When a dilute Ag solute in MoRu3 (space group P63/mmc) is calculated with DFT-r2SCAN, the silver heat of solution is 1.24 eV, the heat of solution of silver at its solubility limit is 1.24 eV and the change in supercell volume due to one Ag atom is 2.7 Å^3.